Calculated properties

Formula; Case; Theory; Remark; Shortest Ru–Ru bond length [Å]; d_max(Ru–Ru) [Å]; Length of the Ru-N bond to the adsorbed species [Å]
clean Ru(0001); "surface Ru atom (bonded to 9 Ru, and to N of the adsorbate; 0.1 Å above the adsorbate-free surface's top heavy atom; one of 4 alike) beside intact adsorbed W(NtBu)2(NMe2)2, adsorbed at a surface density of 0.63 × 10¹⁴ per cm²"; r2SCAN+rVV10; "partly dissociated, with a bond stretched by over 18%; at best metastable, as a reacted form is lower"; 2.58; 2.79; 2.15